Simulation summary

Calculations on Fe<sub>5</sub>Co<sub>3</sub>B<sub>8</sub> (Pmm2, #25) with hybrid DFT (HSE06) (remark: doubtful: it includes the strain energy of another functional's geometry) yield a formation energy of -0.05 eV/atom.
With DFT-PBEsol, we obtain for a neutral vacant Ca site (20-fold site) in Ca<sub>3</sub>PtZn<sub>8</sub> (R-3m, #166) (48-atom cell, μ<sub>i</sub> = μ<sub>i</sub>(pure element)) a formation energy of 2.33 eV.
Calculations on Ti<sub>4</sub>WGe<sub>3</sub> (101) (I4/mcm, #140) (t<sub>film</sub> = 9.0 Å) with optB88-vdW (remark: doubtful: it includes the strain energy of another functional's geometry) yield a surface energy of 1.96 J/m2.
Calculations on a thin film exposing the (110) face of Zr<sub>3</sub>NbPd<sub>2</sub> (film thickness ~10 Å, {110}-oriented with respect to the parent cubic axes) with DFT (r2SCAN) yield a density of states within about 0.2 eV of the Fermi level of 1.171 states/eV per atom.